r²SCAN gives Sn₂Si₄GeC in Pm, No. 6 (sheared by +3.38% between the [001] and [010] axes) a mean density of states in a window of roughly ±0.2 eV centred on EF of 0.083 states/eV per atom, an elastic strain energy of 4.044 meV/atom and a shear stress of 1.835 GPa. r²SCAN-L predicts that SrFeRhAs₂ in C2, No. 5 (remark: doubtful: it includes the strain energy of another functional's geometry) has a formation energy per atom of -0.7 eV atom⁻¹. PET-OMat-S (machine-learned potential) gives Ti3Co3Cu4 in P3m1 (remark: without LO-TO splitting) a highest Γ-point phonon frequency of 275 cm-1. r²SCAN predicts that CuNi₂AuIn₂ in Cmmm, No. 65 (+3% strain along the [001] axis, no transverse cell relaxation) has a mean density of states in a window of roughly ±0.2 eV centred on EF of 0.593 states/eV per atom, an elastic strain energy of 8.259 meV/atom and a σ (uniaxial, tension positive) of 5.266 GPa. PET-OMat-S (machine-learned potential) gives Mg₈Al in I4/mmm, No. 139 an incompressibility of 37 GPa. PBEsol predicts that Cu₂In₂Te₃S in C2, No. 5 (+1.6% strain applied along the [001] axis) has an elastic strain energy of 0.798 meV/atom and a σ (uniaxial, tension positive) of 0.625 GPa. AM05 gives vacancy-ordered double perovskite Cs₂TeBr₆ (+0.75% strain applied along the [001] axis) a calculated Eg^dir of 2.392 eV. vdW-DF2 gives Y2Pt3PdAl2 in P3m1 (-1.5% uniaxial strain along [0001], other dimensions held) a mean density of states in a window of roughly ±0.2 eV centred on EF of 0.515 states/eV per atom, an elastic strain energy of 1.954 meV/atom and a σ (uniaxial, tension positive) of -2.105 GPa. MACE-MPA-0 (machine-learned potential) predicts that Ca₂Ir₂Al in Immm, No. 71 (+0.75% strain applied along the [001] axis) has a volume per atom of 21 Å^3/atom. PBEsol gives InAl₃PAs₃ in Pmm2, No. 25 a transverse wave speed cT in a polycrystalline solid of 3.031 km s⁻¹ and an elastic-constant Debye temperature TD of 351.2 K. HSE06 predicts that B₆P₅As in Cm, No. 8 (sheared by +2.25% between the [001] and [010] axes) has a calculated Eg^dir of 2.116 eV. vdW-DF2 gives Ca₄SnSiO₈ in Cmmm, No. 65 an effective mass of electrons of 0.45 m₀. PBEsol predicts that CrFe₂Ru in I4̄m2, No. 119 (remark: doubtful) has a magnetization M of 0.1 μB per atom. HSE06 predicts that CrCo₂ in Cmcm, No. 63 ((001) plane strained biaxially by -2%) has a calculated energy band gap of 0.0 eV. SevenNet-l3i5 (machine-learned potential) gives Mo5W4Al in P4/mmm (on the lattice of Ta5W4Al) an incompressibility of 177 GPa. PBEsol gives W4Ru2CoCu in Amm2 (+2% uniaxial strain along [001]) a volume per atom of 14 Å^3/atom. PET-MAD-S 1.6 (machine-learned potential) predicts that Sc3AsS3 in P21/m (remark: without LO-TO splitting) has a highest Γ-point phonon frequency of 380 cm-1. MS0 predicts that SnTeS₄ in P2/m, No. 10 (remark: doubtful: it includes the strain energy of another functional's geometry) has a formation energy per atom of -0.1 eV atom⁻¹. PBEsol predicts that MgCdGe2As4 in P1 has a formation energy per atom of -0.1 eV atom⁻¹. PET-OMat-S (machine-learned potential) predicts that CuCo2Sn2 in Pmma (-0.8% biaxial strain in the (100) plane) has a volume per atom of 15 Å^3/atom. HSE06 gives Pb₂HgSnTeSe₃ in Pm, No. 6 (external pressure of 6 GPa) a calculated energy band gap of 0.0 eV. Measurements on unstrained ZnO (phase not stated) find an electron mass of 0.275 m_e (6 K, cyclotron resonance). PBEsol predicts that ZnO in R3m, No. 160 (ε_biax = -3% in the (101̄0) plane, all other strains zero) has an effective mass of electrons of 0.14 m₀. r²SCAN+SOC gives Cr₈InGa in P4/m, No. 83 a mean density of states in a window of roughly ±0.2 eV centred on EF of 0.101 states/eV per atom, a maximum site-projected spin moment of 2.353 μ_B and a largest orbital moment magnitude on any atom of 0.010 μ_B. MACE-MPA-0 (machine-learned potential) gives Mg₂Hg₂Zn₃S₇ in Cm, No. 8 a formation energy per atom of -0.8 eV atom⁻¹. evGW0@r²SCAN predicts that Mg2SSe in I41/amd has a calculated energy band gap of 3.9 eV. PBEsol predicts that Sn4SbAs2 in Ama2 has a mean density of states in a window of roughly ±0.4 eV centred on EF of 0.413 states/eV per atom and an energy relative to the ordered I4̄2m structure of 22.63 meV/atom. As measured, unstrained Co2B (I4/mcm) has a band gap of 0 eV (a metal, no gap). SOGGA11 predicts that Co₂B in I4/mcm, No. 140 (+0.5% strain applied along the [110] axis) has a calculated energy band gap of 0.0 eV. PBEsol gives Mn₄CoPdNi₂ in Cmmm, No. 65 (external pressure of 10 GPa) a lattice constant a of 4.868 Å, a lattice parameter b of 9.624 Å, a c-axis lattice parameter of 3.579 Å, a ρ of 9.951 g/cm³, an average nearest-neighbour interatomic distance of 2.301 Å and an avg. NN distance at the Co site (12 neighbors) of 2.439 Å. HSE06 predicts that HgSe in P3₂21, No. 154 (+2.4% strain along the [11̄00] axis, no transverse cell relaxation) has an average nearest-neighbour interatomic distance of 2.489 Å, a min. Hg–1NN distance of 2.489 Å and a longest Hg–X distance (X = first-shell neighbor) of 2.491 Å. PET-OMAD-S (machine-learned potential) predicts that GeSSe in I2₁2₁2₁, No. 24 has an incompressibility of 19 GPa. r²SCAN gives Rb₃K₃Cd₆AsP₅ in P31m, No. 157 a volume per atom of 29 Å^3/atom. TM predicts that BaGa₂B₂Se₇ in R32, No. 155 has a formation energy per atom of -0.5 eV atom⁻¹.